When MnB4 (Pnnm) (+2.25% uniaxial strain along [100], other dimensions held) is calculated with r2SCAN+rVV10, the DOS near EF (about ±0.2 eV) is 0.118 states/eV per atom, the spin polarization near the Fermi level is -20.41 % and the largest local spin magnetic moment μ_spin is 0.707 μ_B.
When MgNi2Al (Fm-3m) is calculated with RPA@r2SCAN, the E_f is -0.4 eV per atom.